Simulation summary

crystal	symmetry	theory	result
Mn5PbCl12	C2/m	r2SCAN+U+rVV10	electron effective mass m* (in-plane) 1.4 m_e; density of states effective mass for electrons 3.8 m_e; effective density of states in the conduction band at room temperature 1.9e+20 cm^-3; ΔE to next CB (same spin) 0.00 eV; energy offset to the CBM of the other spin channel 0.28 eV; hole effective mass 7.1 m_e
Pu2MgI6	C2/m	r2SCAN+rVV10	electron effective mass m* (in-plane) 6.1 m_e; density of states effective mass for electrons 7.2 m_e; effective density of states in the conduction band at room temperature 4.9e+20 cm^-3; ΔE to next CB (same spin) 0.00 eV; energy offset to the CBM of the other spin channel 1.00 eV; hole effective mass 12 m_e
NH4LiPO3F	P2_1/c	r2SCAN+rVV10	electron effective mass m* (in-plane) 0.53 m_e; density of states effective mass for electrons 0.53 m_e; effective density of states in the conduction band at room temperature 9.7e+18 cm^-3; splitting between the lowest and second-lowest conduction bands 0.62 eV; hole effective mass 27 m_e; hole mass mh along the layers 22 m_e
Ca5SrBr12	C2/m	r2SCAN+rVV10	electron effective mass m* (in-plane) 0.74 m_e; density of states effective mass for electrons 2.4 m_e; effective density of states in the conduction band at room temperature 9.5e+19 cm^-3; splitting between the lowest and second-lowest conduction bands 0.06 eV; hole effective mass 1.2 m_e; hole mass mh along the layers 2.3 m_e
SnMg2I6	C2/m	r2SCAN+rVV10	electron effective mass m* (in-plane) 0.80 m_e; density of states effective mass for electrons 1.5 m_e; effective density of states in the conduction band at room temperature 4.5e+19 cm^-3; splitting between the lowest and second-lowest conduction bands 0.03 eV; hole effective mass 1.1 m_e; hole mass mh along the layers 1.2 m_e
Bi2SeSI2	Pm	r2SCAN+rVV10	electron effective mass m* (in-plane) 0.22 m_e; density of states effective mass for electrons 0.38 m_e; effective density of states in the conduction band at room temperature 5.9e+18 cm^-3; splitting between the lowest and second-lowest conduction bands 0.71 eV; hole effective mass 1.5 m_e; hole mass mh along the layers 1.5 m_e
InAu2CuO6	C2/c	r2SCAN+rVV10	electron effective mass m* (in-plane) 1.4 m_e; density of states effective mass for electrons 4.5 m_e; effective density of states in the conduction band at room temperature 2.4e+20 cm^-3; splitting between the lowest and second-lowest conduction bands 0.19 eV; hole effective mass 3.8 m_e; hole mass mh along the layers 3.1 m_e
ScUCl6	C2/m	r2SCAN+rVV10	electron effective mass m* (in-plane) 2.7 m_e; density of states effective mass for electrons 3.1 m_e; effective density of states in the conduction band at room temperature 1.4e+20 cm^-3; ΔE to next CB (same spin) 0.02 eV; hole effective mass 35 m_e; hole mass mh along the layers 24 m_e